DFT results

A (1 1 0)-oriented surface of MnCrGe2 in Fm-3m (8.2 Å thin film) was studied in LDA, where its density of states within about 0.2 eV of the Fermi level equals 0.862 states/eV per atom, its spin polarisation near the Fermi level equals -10.05 % and its largest spin moment on one atom equals 2.063 μB.